r2SCAN gives a recoiling N atom in Si3N4 (β-Si3N4 structure, off the threefold axes, bonded to 3 Si, 182-atom cell at 0 K, kicked about 3° off [10-10], 74° from pointing at a bonded neighbour, on a line that passes 0.2 Å from the N atom 4.2 Å ahead, one trajectory after a recoil of 20.6 eV) (remark: not checked against measurements) a stored energy of the relaxed damage of 10.32 eV.